DFT results

Formula  Space group  System  Theory  Remark  Result  experimental value
gas-phase ion-pair formation e⁻ + Sn(iPr) → Sn⁻ + iPr⁺ + e⁻  -  -  r²SCAN-D4//ωB97X-D3(BJ)  not checked against measurements  thermochemical onset at 0 K 7.74 eV  -
tetragonal PbTiO3(001) film (space group P4mm) between two short-circuited SrO-terminated SrRuO3(001) electrodes  -  9 cation planes thick, ending in TiO2, cubic perovskite SrRuO3 strained to fit the film, abrupt single-domain model, polarity named as it started  r²SCAN+rVV10  not checked against measurements  average out-of-plane polar displacement of cations relative to anions in the bulk 0.41 Å  -
SiBrI2⁺ + I + 2e⁻ channel in electron ionization of gaseous SiBrI3  -  -  PBE0-D3(BJ)//ωB97X-D3(BJ)  not checked against measurements  thermochemical onset at 0 K 10.23 eV  -
Si-Si bond oxidation by H2O2 in water (silicon cluster model Si(SiH3)(OH)F-SiH3)  -  3 further explicit waters, etchant at 1 mol/L, multistep oxidation  PBE0-D3(BJ)/SMD//B3LYP-D4  this method missed its lab check; the change with temperature is unreliable  log10 of the Eyring rate constant per bond (s⁻¹) at 80 °C and 1 M etchant 0.0  -
reaction SiHN(C(CH3)(NCH3))(CH3)* → Me-amd* + SiH* on Sc/Si-terminated ScSi(010) (axes c < a < b)  -  Me-amd: N,N'-dimethylacetamidinate  harmonic transition-state theory on r²SCAN+rVV10//rev-vdW-DF2  the same calculation in rev-vdW-DF2 missed its lab check on barriers; the program warned about an electronic state  log₁₀ of the forward rate constant k_f (s⁻¹) at 200 °C 12.4; log₁₀ of the forward rate constant k_f (s⁻¹) at 300 °C 12.5; log₁₀ of the forward rate constant k_f (s⁻¹) at 400 °C 12.5; common logarithm of the rate constant of the back reaction in s⁻¹ per site, at 300 °C and unit coverages 0.4  -
gaseous triisopropoxyborane (B(OiPr)3)  -  C atom (bonded to 3 H and C; one of 6 alike), isolated molecule  HSE06 ΔSCF on r²SCAN+rVV10 geometries  -  C 1s photoelectron peak position on a vacuum-referenced binding-energy scale calibrated with one experimental line 290.31 eV; C 1s core-level shift with respect to C bound to 4 H atoms in gaseous CH4 -0.53 eV  -
LiF(100) slab  -  reaction Li* + F* + SiH4(g) → Li vacancy + LiH(g) + SiH3F(g) at a top Li atom (originally bonded to 5 F), 1.18 nm² cell  ωB97M-V//r²SCAN+rVV10  r2SCAN+rVV10 missed its lab check on which materials etch  overall reaction energy per atom removed 4.99 eV  -
hexagonal Re7B3  No. 186  r2SCAN structure  r²SCAN + Boltzmann transport with a constant relaxation time  this method missed its lab check on Hall coefficients for a constant mean free path; a component's sign depends on the scattering that is assumed  initial slope dρ_H/dB of the ordinary Hall resistivity for B ∥ a at 295 K (negative if electron-like) -0.417 ×10⁻¹⁰ m³/C; initial slope dρ_H/dB of the ordinary Hall resistivity at 295 K for B ∥ c (negative if electron-like) -4.24 ×10⁻¹⁰ m³/C; ordinary ⟨R_H⟩ (295 K, B → 0, orientation average) -1.69 ×10⁻¹⁰ m³/C  -
non-crystalline Y2Si2O7  -  reaction Si-O + H2O → Si-OH + H-O of one molecule with one Si-O bond, at one 1.62 Å bond picked as typical, with the attacked Si bonded to 4 O, and the leaving O to 1 Si and 2 Y at angles of 96° and 122° to the bond  PBE0-D3(BJ) on r²SCAN+rVV10 geometries  a learned potential made the glass; the molecule splits at another bond first; the attacked bond doesn't fully break  computed E_g (supercell, Γ, product state) 6.86 eV  -
hexagonal Ru(01-14) slab  No. 194  unreconstructed, vicinal to (0001)  LDA on rescaled PBEsol geometries  not checked against measurements  WF 4.87 eV  Ru (hcp, P63/mmc): work function 4.71 eV (298 K)
two-atom system of uncharged Y and Pd in free space  -  lowest electronic state found, relative to the separate atoms  scalar-relativistic ωB97M-V  not checked against measurements  pair potential V(r) at r = 2.2 Å -2.128 eV  -
two-atom system of uncharged Al and V in free space  -  lowest electronic state found, head-on collision, by centre-of-mass energy  scalar-relativistic r²SCAN  not checked against measurements  classical turning point at 300 eV 0.653 Å; classical turning point at 1000 eV 0.4301 Å; classical turning point at 3000 eV 0.2787 Å  -
rutile TiO2–HfO2 with (100) superlattice ordering  -  1 and 1 cation planes in turn, stress-free, space group Cmm2, the ideal rutile cell's axes  r²SCAN+rVV10  not checked against measurements; undoped rutile TiO2 comes out much too soft  mean Ti polar displacement ⟨u_a⟩ 0.000 Å; average polar shift of Ti in the b direction 0.000 Å; average Ti polar off-centering along c 0.209 Å  -
polar Pca2₁ phase of HfO2 with 12.5 cat.% Er and compensating vacancies on 3.12% of O sites  -  stress-free, one quasi-random Hf28Er4O62 cell  HSE06 on r²SCAN+rVV10 geometries  not checked against measurements; 4f levels left out  computed band gap (counting any defect levels) 5.41 eV  -
a 2-atom Ta cluster on bare GaN(10-10)  -  lowest heaped or upright form  r²SCAN+rVV10  -  shortest Ta-Ta bond length in the cluster 2.53 Å; minimum distance to surface N atoms 1.91 Å; cluster net charge from Bader analysis 1.22 e; net spin magnetisation of the cluster by Hirshfeld partitioning 3.1 μ_B; adhesion energy relative to the free cluster frozen in its supported geometry (positive = bound) 5.45 eV  -
gas-phase reaction CH2CHC(O)CHCHCCH → CHCCHCHCO + CH2CH  -  -  a collision-limit estimate on ωB97M-V//PBE0-D3(BJ) with Lindemann falloff  not checked against measurements  common logarithm of an upper bound to k in s⁻¹ at 300 °C, N2 bath gas at 100 Pa -12.7  -